r2SCAN run on orthorhombic WNb(0 1 0) [Cmmm], 9.1 Å film finished: density of electronic states g(E) within roughly 0.2 eV on either side of the Fermi level = 0.793 states/eV per atom